Calculated properties

crystal  space group  theory  bulk over shear modulus  longitudinal sound speed [km/s]  transverse sound speed [km/s]  mean sound speed [km/s]  Debye temperature [K]  minimum lattice thermal conductivity [W/(m K)]
La2Be2O5  C2/c  DFT-r2SCAN  1.86  6.58  3.68  4.10  542  1.5